DFT results

[r²SCAN+rVV10] surface-fluorinated monoclinic HfO2(-111) (F coverage: 18.3 atoms/nm²), top Hf atom (originally bonded to 6 F; already out on the surface, 6.3 Å from its lattice site) carrying 2 SCH3 (the surface has 2 F fewer), rebuilt surface structure, A_cell = 1.31 nm² (remark: includes a rearrangement of the surface; the surface has many rebuilt forms, and lower ones may exist; the surface is metastable, as it has a lower form): QTAIM charge of the Hf atom = 2.66 e, total Bader charge of the ligands = -0.92 e, outward displacement of the Hf atom = -0.18 Å, minimum Hf-surface bond length = 2.16 Å, remaining back-bond count of the Hf atom to the surface = 2
[r²SCAN+rVV10] chlorinated (-111) facet of m-HfO2 carrying 9.2 Cl per square nanometre, top Hf atom (originally bonded to 4 O and 3 Cl) carrying 2 OH (the surface has 2 Cl fewer), A = 1.31 nm² per surface cell (remark: a state may be metastable; includes the strain of a crowded layer): QTAIM charge of the Hf atom = 2.71 e, total Bader charge of the ligands = -1.35 e, outward displacement of the Hf atom = 0.18 Å, minimum Hf-surface bond length = 2.06 Å, remaining back-bond count of the Hf atom to the surface = 4
[r²SCAN+rVV10] BiSbTe3 [P2/m], Hf on Sb's site, an ordered alloy: Q_Bader(Hf), q = +1 = 1.84 e